ordered Mg$_{0.5}$Hg$_{0.5}$I, (11$\bar{2}$0) thin film, ~8 Å thick, indexed on the ordered crystal's axes, outermost I replaced by Br by r²SCAN+D3(BJ) -> electron affinity 2.9 eV
Cd$_{6}$S$_{5}$Te(100) slab in No. 5, 12.6 Å thin film by WC -> electron affinity 4.2 eV
Mo4S5Se2Te, sheet by PBEsol (remark: doubtful) -> electron affinity 3.7 eV
Li$_{2}$O(110) slab in No. 136, 9.1 Å thin film by r²SCAN+D4 -> electron affinity 0.8 eV
HgTeSe$_{2}$ in No. 12, nanosheet, 5-layer slab by rVV10 -> electron affinity 4.9 eV
Ag2B2SSe3 in C2, (100) surface, 9.0 Å film by HLE17 -> electron affinity 4.7 eV
Bi$_{2}$SSe$_{2}$, nanosheet by r²SCAN (remark: doubtful) -> electron affinity 5.3 eV
Ba2PtPd in P21/m, (010) surface, 6.9 Å film by LDA -> electron affinity 2.2 eV
alpha-OsP$_{4}$(010) slab, 9.3 Å thin film by HISS -> electron affinity 4.9 eV
CuPt-ordered Ga2PAs in R3m, (11-20) surface, 3.9 Å film by LDA -> electron affinity 4.0 eV
Ca$_{2}$ZnO$_{3}$(100) slab in No. 36, 11.2 Å thin film by r²SCAN -> electron affinity 1.0 eV
Mg$_{3}$SSe$_{2}$(100) slab in No. 71, 9.5 Å thin film by BEEF-vdW -> electron affinity 4.1 eV
ZrPtSSe$_{3}$ in No. 6, nanosheet, 3-layer slab by MS1 (remark: doubtful) -> electron affinity 4.6 eV
SnGe$_{3}$Se$_{3}$Te(010) slab in No. 8, 10.1 Å thin film by HSE06 -> electron affinity 3.9 eV
monoclinic potassium tetrachloroaurate(III) (KAuCl4) in #14, (001) surface plane, thickness t = 6.0 Å by r²SCAN -> electron affinity 5.1 eV
BeCdSe$_{2}$(010) slab in No. 26, 13.9 Å thin film by HSE06 -> electron affinity 3.3 eV
hexagonal LaH$_{3}$O$_{3}$(0001) slab, 3.8 Å thin film by HISS -> electron affinity 1.0 eV
Na$_{2}$TlAs(010) slab in No. 11, 9.1 Å thin film by r²SCAN+D4 -> electron affinity 2.9 eV
ordered InSe$_{0.75}$S$_{0.25}$, nanosheet by PBE0@PBE (remark: doubtful) -> electron affinity 3.8 eV
ordered Cs$_{0.2}$Rb$_{0.8}$F(010) slab in No. 12, 6.0 Å thin film by LDA -> electron affinity 0.8 eV
Ba$_{2}$Zr$_{3}$O$_{8}$(110) slab in No. 12, 5.7 Å thin film by HSEsol -> electron affinity 1.2 eV
lithium azide (LiN3) in C2/m, (010) surface, 11.5 Å film by PBEsol -> electron affinity 2.1 eV
Rb$_{2}$VCl$_{3}$F(100) slab in No. 71, 4.2 Å thin film by r²SCAN (remark: not the ground state) -> electron affinity 1.5 eV
TlHBr2 in I4/mcm, (100) surface, 11.0 Å film by HSE06 -> electron affinity 3.0 eV